Computed values

Ga4CuIrY2 (Amm2, #38)
functional: r²SCAN
Vzz at the Ir nucleus: 12.5 ×10²¹ V/m²
quadrupole asymmetry parameter for iridium: 0.32
absolute value of the nuclear quadrupole coupling constant of iridium: 247 MHz
highest zero-field quadrupole resonance frequency of the Ir nuclei: 126 MHz

Ga9Mn2Ca (P6/mmm, #191)
functional: r2SCAN + SOC
MAE/V: -0.023 MJ/m³
magnetocrystalline anisotropy energy: -0.016 meV per magnetic atom